GGA-PBEsol run on CsRbSeF6 (P3m1) finished: min. optical phonon freq. at Γ (imag. as negative) = 47.31 cm-1
HISS run on La4Mg3Ga (R-3m) finished: min. optical phonon freq. at Γ (imag. as negative) = 61.50 cm-1
GGA-PBEsol run on TiAl3-type Pd3In, uniaxial strain ∥ [110]: +1.5% finished: min. optical phonon freq. at Γ (imag. as negative) = 137.7 cm-1
GGA-PBEsol run on TaRuNi4 (F-43m) finished: min. optical phonon freq. at Γ (imag. as negative) = 108.5 cm-1
SevenNet-0 (machine-learned potential) run on SrTiGe (P4/nmm) (remark: doubtful: it relaxed to a cell whose proportions differ from the given one's by over 8%) finished: min. optical phonon freq. at Γ (imag. as negative) = 50.81 cm-1
r²SCAN run on MgSiO3 (R32), at 4 GPa finished: min. optical phonon freq. at Γ (imag. as negative) = 243.1 cm-1, lattice thermal conductivity (κxx + κyy + κzz)/3 at 300 K = 21.97 W m⁻¹ K⁻¹, in-plane (⊥ c) lattice thermal conductivity at 300 K = 19.77 W m⁻¹ K⁻¹, phonon thermal conductivity along the c-axis at 300 K = 26.35 W m⁻¹ K⁻¹, average lattice thermal conductivity of the isotopically pure crystal at 300 K = 22.27 W m⁻¹ K⁻¹ [experiment: MgSiO3 (enstatite, Pbca) at ambient pressure: thermal conductivity = 4.34 W/(m K) (293 K), thermal conductivity = 4.47 W/(m K) (293 K)]
rev-vdW-DF2 run on AgTaCl6 (R-3), under 1.5 GPa finished: min. optical phonon freq. at Γ (imag. as negative) = 49.62 cm-1
GGA-PBEsol run on CsNbO3 (R3m) finished: min. optical phonon freq. at Γ (imag. as negative) = 154.3 cm-1, average electronic part of the relative permittivity = 4.972, long-wavelength refractive index n∞ averaged over polarisation directions = 2.230, optical birefringence (extraordinary minus ordinary) = -0.189
r²SCAN run on AuSnSb (P3m1), at 6 GPa finished: min. optical phonon freq. at Γ (imag. as negative) = 106.9 cm-1
CHGNet 0.3.0 (machine-learned potential) run on AlNi (R-3m) finished: min. optical phonon freq. at Γ (imag. as negative) = 122.9 cm-1
r2SCAN+D3(BJ) run on TiZrSnS6 (Cm), (001) biaxial strain, ε = +1.6% finished: min. optical phonon freq. at Γ (imag. as negative) = -41.53 cm-1
r²SCAN run on LaSi2TaO8 (I-4) finished: min. optical phonon freq. at Γ (imag. as negative) = 99.87 cm-1
GGA-PBEsol run on Y2Co2RhSi (C2/m) finished: min. optical phonon freq. at Γ (imag. as negative) = 99.67 cm-1
GGA-PBEsol run on Ti2Te (P63/mmc) finished: min. optical phonon freq. at Γ (imag. as negative) = 74.79 cm-1
r²SCAN run on K3RbBeSb2 (R3m) finished: min. optical phonon freq. at Γ (imag. as negative) = 29.14 cm-1, average electronic part of the relative permittivity = 4.401, long-wavelength refractive index n∞ averaged over polarisation directions = 2.098
MACE-MPA-0 (machine-learned potential) run on In4BAs5 (I-4) finished: min. optical phonon freq. at Γ (imag. as negative) = 62.42 cm-1